Computed values

InAl3P4 (space group P-43m), Nb_{In} center, alloy with ordered site occupancies by HSE06 => distance from the Nb atom to its nearest neighbour, P (charge -1) 2.48 Å, displacement of the Nb atom from the lattice site (charge -1) 0.06 Å